a-InGaZnO4 obtained at a quenching rate of 270 K ps⁻¹, Zn atom (bonded to 4 O at 1.95 to 1.98 Å), undefected host, quenched structure no. 6; LAK on r2SCAN geometries (remark: such values missed their lab check; a learned potential made the glass); quadrupole coupling C_Q of ⁶⁷Zn 8.2 MHz
indium zinc oxide (amorphous, 1 In per 3 Zn), Zn atom (bonded to 4 O at 1.89 to 2.19 Å), undefected host, quenched structure no. 2; DFT-r2SCAN (remark: such values missed their lab check; a learned potential made the glass); quadrupole coupling C_Q of ⁶⁷Zn 28.6 MHz; field-gradient asymmetry η 0.59